Calculated properties

Mn2Rh2SbIn3 (Pm), on the lattice of Mn2Rh2SbBi3
functional: RPBE
net moment: 0.00 μB/atom